Simulation summary

According to HSEsol, a SrScCuTe$_{3}$(010) slab (P2$_{1}$/m, no. 11) (8.4 Å film) has a conduction band minimum below the vacuum level of 3.31 eV.

According to r2SCAN meta-GGA, the (010) surface of Rb2Au2SeTe (Amm2) (7.0 Å film) (remark: doubtful: the cells may differ in a second way, such as a distortion that only some of them made, so their differences needn't come from the stated change) has a conduction band minimum below the vacuum level of 2.39 eV.

According to PBEsol+D3(BJ), a two-dimensional crystal of SrS$_{2}$O$_{6}$ (strontium dithionate) (R3, no. 146) (3 layers) has a conduction band minimum below the vacuum level of 2.27 eV.

According to SOGGA, the (11-20) surface of CdIn4As4Se (R3m) (8.6 Å film) has a conduction band minimum below the vacuum level of 4.04 eV.

At the SOGGA level, the (010) surface of AlNbO4 (C2/c) (10.1 Å film) shows a conduction band minimum below the vacuum level of 3.96 eV.

According to HSEsol+SOC, a PbSn$_{5}$Se$_{6}$(010) slab (C2/m, no. 12) (12.7 Å film) has a conduction band minimum below the vacuum level of 4.01 eV.

At the TM level, a RuWO$_{5}$(110) slab (Amm2, no. 38) (4.0 Å film) (remark: doubtful: a missing or small moment may come from starting with too little spin, or none) shows a conduction band minimum below the vacuum level of 6.72 eV.

At the WC level, a GaAlAsSb(010) slab (Pmc2$_{1}$, no. 26) (14.4 Å film) shows a conduction band minimum below the vacuum level of 4.20 eV.

According to GGA-PBEsol, a SnZrS$_{3}$(010) slab (Pnma, no. 62) (7.4 Å film) has a conduction band minimum below the vacuum level of 4.50 eV.

At the rev-vdW-DF2 level, a HgZn$_{3}$S$_{3}$Se(11$\bar{2}$0) slab (R3m, no. 160) (9.8 Å film) shows a conduction band minimum below the vacuum level of 4.48 eV.

According to r2SCAN meta-GGA, the (100) surface of Ge3Si2C (I-4m2) (3.7 Å film, hydrogen-capped) has a conduction band minimum below the vacuum level of 3.38 eV.

In the lab, Sb2Se3 (Pnma) shows an electron affinity of 4.15 eV. At the DFT-LDA level, a (010)-oriented surface of Sb$_{2}$Se$_{3}$ (antimony selenide) (P2$_{1}$/m, no. 11) (8.0 Å film) shows a conduction band minimum below the vacuum level of 4.20 eV.

According to EV93, a BaMgS$_{2}$(100) slab (Pnma, no. 62) (14.3 Å film) has a conduction band minimum below the vacuum level of 3.11 eV.

According to HSE06 hybrid DFT, a neutral Sn-on-Se antisite (2-fold site) in a sheet of Sn$_{3}$Se$_{3}$S (28-atom cell) (remark: doubtful) has a conduction band minimum below the vacuum level of 4.12 eV.

According to DFT-LDA, a two-dimensional crystal of BiInSb$_{2}$Te$_{6}$ (remark: doubtful) has a conduction band minimum below the vacuum level of 5.08 eV.

At the GGA-PBEsol level, a BPSe$_{4}$(100) slab (I$\bar{4}$, no. 82) (5.6 Å film) shows a conduction band minimum below the vacuum level of 4.25 eV.

According to r2SCAN meta-GGA, the (110) surface of Pb4CdS5 (I4) (6.5 Å film) has a conduction band minimum below the vacuum level of 2.77 eV.

At the HISS level, a perovskite gadolinium chromite(001) slab (10.5 Å film) (remark: not the ground state) shows a conduction band minimum below the vacuum level of 2.22 eV.

According to r²SCAN+D3(BJ), an In$_{2}$SnTeO$_{8}$(010) slab (Cmmm, no. 65) (7.0 Å film) has a conduction band minimum below the vacuum level of 5.94 eV.

At the GAM level, a CdHg$_{4}$STe$_{4}$(100) slab (Imm2, no. 44) (9.0 Å film) shows a conduction band minimum below the vacuum level of 4.17 eV.

According to BEEF-vdW, a Fr$_{2}$MoOCl$_{5}$(100) slab (I4mm, no. 107) (10.9 Å film) has a conduction band minimum below the vacuum level of 4.92 eV.

At the HSE06 hybrid DFT level, an InAl$_{4}$P$_{2}$As$_{3}$(100) slab (Imm2, no. 44) (6.0 Å film) shows a conduction band minimum below the vacuum level of 4.85 eV.

According to N12, a (100)-oriented surface of UO$_{3}$ (uranium trioxide) (P2$_{1}$2$_{1}$2$_{1}$, no. 19) (7.8 Å film) has a conduction band minimum below the vacuum level of 5.32 eV.

According to GAM, a CdHg$_{2}$ZnS$_{4}$(11$\bar{2}$0) slab (P3m1, no. 156) (10.1 Å film) has a conduction band minimum below the vacuum level of 4.41 eV.